DFT results

A lanthanum-for-hafnium substitution (La_Hf) in ordered Hf0.5Zr0.5O2 (Pc) (polar orthorhombic phase, Hf and Zr in alternate (001) planes, charge +1, spin 1, about C1 symmetry, nucleus: Zr with 7 O at 2.03 to 2.28 Å, 7.62 Å from the atom with the most spin) was studied in HSE06 (remark: a lower, rearranged state exists; the defect's images may have set the spin's place; the isotropic part is numerically unsure by about 3 MHz; the isotropic part lacks core polarization), where its ⁹¹Zr principal hyperfine coupling constant of smallest magnitude equals -4.35 MHz, its intermediate-magnitude principal value of the ⁹¹Zr hyperfine tensor equals -4.45 MHz and its ⁹¹Zr hyperfine interaction tensor eigenvalue of greatest magnitude equals -12.7 MHz.

A vacancy of O next to a vacancy of Zr in monoclinic ZrO2 (P21/c) (charge -1, spin 1/2, on the O site with 3 Zr at a mean 2.09 Å, about C1 symmetry, nucleus: Zr with 7 O at 2.04 to 2.28 Å, 4.55 Å from the atom with the most spin) was studied in HSE06 (remark: this charge is never the stable one; the isotropic part is numerically unsure by about 3 MHz; the isotropic part lacks core polarization), where its ⁹¹Zr principal hyperfine coupling constant of smallest magnitude equals -0.95 MHz, its intermediate-magnitude principal value of the ⁹¹Zr hyperfine tensor equals -1.03 MHz and its ⁹¹Zr hyperfine interaction tensor eigenvalue of greatest magnitude equals -1.93 MHz.